Simulation summary

4H-SiC [P63mc], Mg on Si's site next to vanadium (V, which isn't a vacancy) on Si's site, 4H polytype, charge +1, spin 1, on the hexagonal site of Si and the quasi-cubic site of Si, about Cs symmetry, nucleus: Si with 4 C at 1.86 to 1.89 Å, 1.86 Å from the atom with the most spin, mean of 2 alike
functional: r2SCAN on HSE06 geometries
remark: the isotropic part lacks core polarization
isotropic ²⁹Si hyperfine coupling a: 10.7 MHz
axial ²⁹Si hyperfine coupling b (A∥ = a + 2b): -0.62 MHz

β-Si3N4, Se_N, charge -2, spin 1/2, on the N site with 3 Si at a mean 1.74 Å, about C1 symmetry, nucleus: Si with 3 N at 1.78 to 1.81 Å and 1 Se at 2.33 Å, with the most spin
functional: HSE06 hybrid DFT
remark: this charge is never the stable one; the isotropic part lacks core polarization
isotropic ²⁹Si hyperfine coupling a: -445 MHz
axial ²⁹Si hyperfine coupling b (A∥ = a + 2b): -33.8 MHz

diamond cubic Si [Fd-3m], Au_Si-Mn_i pair, charge -1, spin 5/2, about C3v symmetry, nucleus: Si with 4 Si at 2.36 to 2.44 Å and 1 Mn at 2.73 Å, 2.73 Å from the atom with the most spin, mean of 3 alike
functional: HSE06 hybrid DFT
remark: sensitive to the k-mesh; the isotropic part lacks core polarization
isotropic ²⁹Si hyperfine coupling a: -2.91 MHz
axial ²⁹Si hyperfine coupling b (A∥ = a + 2b): -1.03 MHz

quartz (SiO2) [P3221], C_Si-Na_i pair, charge 0, spin 1/2, about C1 symmetry, nucleus: Si with 4 O at 1.60 to 1.65 Å, 2.69 Å from the atom with the most spin
functional: r2SCAN on HSE06 geometries
remark: the isotropic part lacks core polarization
isotropic ²⁹Si hyperfine coupling a: -16.2 MHz
axial ²⁹Si hyperfine coupling b (A∥ = a + 2b): -1.85 MHz